DFT results

## dried amorphous SiO2, with strained, exposed Si and 1.4 free OH per nm², Si atom (in H5Si2; bonded to 2 H and Si, and to O of the surface) of reacted Si2H6 (split into H5Si2 (on O) and H (on Si)), coverage 0.69 per nm²
HSE06 ΔSCF on r2SCAN+rVV10 geometries results
remark: its lab check passed, but had no case like this; one small patch, and a learned potential made the glass; the surface is metastable, as it has a lower form; other products may be lower
Si 2p3/2 XPS binding energy referred to the vacuum level of the surface before adsorption and calibrated to a single measured peak: 106.71 eV
Si 2p3/2 core-level shift with respect to the substrate line: -2.14 eV

## bare Si(100) in the p(2×2) buckled-dimer reconstruction, Si atom (in Cl5Si2; bonded to 3 Cl and Si) of reacted Si2Cl6 (split into Cl5Si2 (on Si) and Cl (on Si)), θ = 0.85 nm⁻²
HSE06 ΔSCF on r2SCAN+rVV10 geometries results
remark: its lab check passed, but had no case like this; other products may be lower
Si 2p3/2 XPS binding energy referred to the vacuum level of the surface before adsorption and calibrated to a single measured peak: 107.98 eV
Si 2p3/2 core-level shift with respect to the substrate line: 3.68 eV